{"compound": "Ag₂SrGeCl₆", "space_group": "#146", "method": "DFT (PBEsol)", "volume [Å³/atom]": 25.4}
{"compound": "Ag₂CdSnS₂Se₂", "space_group": "#42", "method": "SevenNet-l3i5 (machine-learned potential)", "shear modulus (Hill average) [GPa]": 12.69, "Young's modulus (Hill average) [GPa]": 34.88, "Poisson's ratio (Hill average)": 0.374, "longitudinal speed of sound in a polycrystal [km/s]": 3.510, "transverse speed of sound in a polycrystal [km/s]": 1.575, "elastic Debye temperature [K]": 176.0}
{"compound": "TiMoSSe₃", "space_group": "#156", "method": "DFT (LDA)", "elastic constant C33 [GPa]": 51.66, "elastic constant C44 [GPa]": 9.70, "Poisson's ratio (Hill average)": 0.282}
{"compound": "Sc₂Ni₃Pt", "space_group": "#166", "method": "DFT (PBEsol)", "remark": "without LO-TO splitting", "highest zone-center phonon frequency [cm-1]": 334}
{"compound": "Ir₂CuAl₄", "space_group": "#166", "system": "[11̄00], [112̄0] shear strain component = +0.75%", "method": "hybrid DFT (HSE06)", "density of states within about 0.2 eV of the Fermi level [states/eV per atom]": 0.175, "energy relative to the unstrained cell [meV/atom]": 0.237, "shear stress [GPa]": 0.679}
{"compound": "Mg₂HgZnS₄", "space_group": "#156", "system": "at a pressure of 1 GPa", "method": "DFT (r2SCAN)", "remark": "without LO-TO splitting", "highest zone-center phonon frequency [cm-1]": 393}
{"compound": "BiSbSe₃", "space_group": "#11", "method": "optB88-vdW", "calculated band gap [eV]": 0.52}
{"compound": "La₄In₄SeS", "space_group": "#12", "method": "r2SCAN+rVV10", "volume [Å³/atom]": 28.4}
{"compound": "SrCaO2", "space_group": "R-3m", "method": "MN15-L", "mean electron effective mass [m_e]": 0.52}
{"compound": "Ag2CdGeTe4", "space_group": "I-42m", "system": "on the lattice of Ag2CdSiTe4", "method": "DFT (r2SCAN)", "remark": "doubtful: the gap is so narrow that the bands may be crossed or inverted", "calculated band gap [eV]": 0.13}
{"compound": "zinc blende beryllium sulfide", "space_group": "#216", "system": "biaxially strained by -1.5% in the (111) plane", "method": "QSGW", "calculated smallest direct gap [eV]": 7.623}
{"compound": "LaIrAsO", "space_group": "#129", "method": "DFT (r2SCAN)", "resistivity from phonons at 300 K (in the basal plane) [μΩ cm]": 41.60, "resistivity from phonons at 300 K (along c) [μΩ cm]": 1031, "electron-phonon coupling constant λ": 0.499, "electrons' mean free path at 300 K [nm]": 4.176}
{"compound": "IrCo₂AlGa₂", "space_group": "#107", "method": "DFT (LDA)", "density of states within about 0.4 eV of the Fermi level [states/eV per atom]": 0.471, "spin polarisation near the Fermi level [%]": 2.92, "largest spin moment on one atom [μB]": 0.111}
{"compound": "Y₃AlO", "space_group": "#221", "method": "hybrid DFT (HSE06)", "density of states within about 0.4 eV of the Fermi level [states/eV per atom]": 0.519}
{"compound": "Zr2NbC", "space_group": "P-6m2", "method": "SevenNet-0 (machine-learned potential)", "bulk modulus [GPa]": 120}
{"compound": "BaPdO₃", "space_group": "#182", "method": "SevenNet-l3i5 (machine-learned potential)", "shear modulus (Hill average) [GPa]": 30.59, "Young's modulus (Hill average) [GPa]": 81.24, "elastic constant C11 [GPa]": 98.51, "elastic constant C12 [GPa]": 58.63, "elastic constant C13 [GPa]": 50.48, "elastic constant C33 [GPa]": 228.2}